Computed values

r2SCAN gives Na₆OTe₂ (P3̄m1) a cell volume per atom of 23.2 A^3/atom.
HSE06 predicts that PbLuAgF₆ (P312) has a computed bandgap of 5.17 eV.
r2SCAN gives TiB₄CO₆ (F4̄3m) a computed minimum vertical gap between the valence and conduction bands of 2.11 eV.
PBE predicts that CuNbW₂S₆ (C2) has a cell volume per atom of 20.2 A^3/atom.
PBE predicts that KCaBr₃ (Cmcm) has a density ρ of 3.14 g/cm3, an E_hull (compound itself excluded from the hull) of -9 meV atom⁻¹ and a cohesive energy per atom of 3.34 eV atom⁻¹.
HSE06 predicts that Li2SrTiO4 (P3121) has a computed minimum vertical gap between the valence and conduction bands of 6.15 eV, a density ρ of 3.60 g/cm3 and an E_hull (compound itself excluded from the hull) of -15 meV atom⁻¹.
r2SCAN gives Mg₂VN₃ (Cmcm) a density ρ of 3.51 g/cm3 and a cohesive energy per atom of 4.87 eV atom⁻¹.
r²SCAN+rVV10 predicts that Cs2RbAlCl6 (C2/m) (no spin) has a computed minimum vertical gap between the valence and conduction bands of 5.38 eV.
HSE06 predicts that BaBi₄Te₄Se₃ (P3̄m1) has a computed bandgap of 0.71 eV.
r²SCAN+rVV10 gives K₃As₇ (P2₁/m) a net magnetization of 0.00 Bohr magnetons per atom.
r2SCAN gives Nd4N2Se3 (C2/c) (remark: 4f moments left out) a net magnetization of 0.00 Bohr magnetons per atom.
HSE06+D3 gives NaYI₂F₂ (Pmma) a cell volume per atom of 22.2 A^3/atom.
r2SCAN gives Fe₂(NH₃)₂S₃ (C2) a net magnetization of 0.00 Bohr magnetons per atom.
r2SCAN gives Mn3Fe3Ta2O12 (P1) a density ρ of 6.67 g/cm3 and a cohesive energy per atom of 5.92 eV atom⁻¹.
r²SCAN+U predicts that Ra₂FePdO₆ (C2/m) has a net magnetization of 0.00 Bohr magnetons per atom.
r2SCAN predicts that Cs₅(N₃)Se₂ (I4/mcm) has a cell volume per atom of 41.9 A^3/atom.
r2SCAN predicts that V2FePt3 (P4/nmm) has a maximum local magnetic moment of 3.21 Bohr magnetons, a magnetization of 0.00 T and an abs((N_↑ − N_↓)/(N_↑ + N_↓)) at EF of 0.0 %.
r2SCAN predicts that Co2Si-type Ni₂Ge (non-spin-polarized) has an E_f of -0.26 eV atom⁻¹. Experiment gives Ni2Ge (Pnma) a formation enthalpy of -0.3804 eV/atom.
r2SCAN predicts that MnICl (Pmm2) has a r2SCAN saturation magnetization μ_0M_s of 0.00 T.
G0W0 from HSE06 predicts that MnB₂O₄ (C2/c) (start: HSE06) has a G₀W₀(HSE06) fundamental gap of 7.87 eV, a G0W0/HSE06 lowest spin-allowed direct bandgap of 8.07 eV, an exchange splitting of the conduction band minimum from G0W0 on top of HSE06 of 0.00 eV and an exchange splitting of the valence band maximum from G0W0 on top of HSE06 of 0.00 eV.
r²SCAN+rVV10 predicts that Cs₂PdF₆ (P3̄m1) has an E_f of -2.40 eV atom⁻¹.
r2SCAN predicts that MgZnTi₂O₆ (P1̄) has a cell volume per atom of 10.3 A^3/atom.
PBE gives Be₄BO₄N (Cmc2₁) a net magnetization of 0.00 Bohr magnetons per atom.
r²SCAN+rVV10 predicts that PdTiF₆ (R3̄) has an E_f of -2.85 eV atom⁻¹.
PBEsol predicts that Sc₂Al (P6₃/mmc) has a mean linear thermal expansion coefficient at 300 K (full QHA, PBEsol) of 11.4 ×10⁻⁶ K⁻¹ and an absolute ratio of negative- to positive-Grüneisen mode contributions to thermal expansion at 300 K (PBEsol) of 0.0 %.
r²SCAN+rVV10 predicts that Bi₂MnSe₄ (C2/m) has a CBM spin splitting of 0.00 eV.
PBE predicts that La₃Al₁₁ (Immm) has a cell volume per atom of 21.1 A^3/atom.
r2SCAN gives NaCuFe₂S₄ (I4̄) a maximum local magnetic moment of 3.40 Bohr magnetons, a magnetization of 0.00 T and a lowest energy among non-FM spin configurations, referenced to FM of -459 meV per magnetic atom.
r²SCAN+rVV10 gives KAuI₂ (I4/mcm) a net magnetization of 0.00 Bohr magnetons per atom.
HSE06 predicts that Mg₃CdZnTe₅ (R3m) has a computed minimum vertical gap between the valence and conduction bands of 2.14 eV.
r2SCAN predicts that RbC₂N₃ (R3) (non-spin-polarized) has a rigidity modulus of 31 GPa and a Young's modulus of elasticity of 79 GPa.
G0W0 with the Bethe-Salpeter equation (from r²SCAN) gives KCdCl₃ (Pnma) (remark: estimated for the indirect exciton, with the direct one at 5.75 eV) a computed Eg^opt (G0W0+BSE) of 5.52 eV.